DFT results

Crystal & System & Method & Remark & Result \\
\hline
clean strained Si(001)-(2×1), ε$_∥$ = +3.0% & reaction GeH4(g) → GeH3* + H* (dissociative adsorption) at the two atoms of one dimer (bare Si and bare Si), 2.51 nm² cell & transition-state theory on HSE06-D3(BJ)//r2SCAN+rVV10 & r2SCAN+rVV10 missed its lab check on barriers & decadic logarithm of the rate per available site in 1/s, from the gas phase over the barrier, at 1 Torr and 400 °C 4.2; decadic logarithm of the rate per available site in 1/s, from the gas phase over the barrier, at 1 Torr and 600 °C 4.0; decadic logarithm of the rate per available site in 1/s, from the gas phase over the barrier, at 1 Torr and 800 °C 3.8; decadic logarithm of the rate per available site in 1/s, from the gas phase over the barrier, at 1 Torr and 1000 °C 3.8; log10(k/s⁻¹) from the adsorbed state at 400 °C 9.9; log10(k/s⁻¹) from the adsorbed state at 600 °C 10.5 \\
α-cristobalite SiO$_2$(101) with 4.9 Q3 silanols per nm² & etch step (*O)2SiF2 + H(g) → (*O)SiHF2 + *O• (H• breaking the Si-O back bond, from the Si side; once the site has reacted with 1 HF), 1.63 nm² cell & transition-state theory on rev-vdW-DF2//r2SCAN+rVV10 & r2SCAN+rVV10 missed its lab check on barriers; semilocal DFT tends to lower or remove radicals' barriers & log10 of the rate in s⁻¹ at which a free site reacts over the barrier with the gas at 1 Torr, 25 °C -26.2; log10 of the rate in s⁻¹ at which a free site reacts over the barrier with the gas at 1 Torr, 250 °C -12.7; log10 of the rate in s⁻¹ at which a free site reacts over the barrier with the gas at 1 Torr, 600 °C -5.6 \\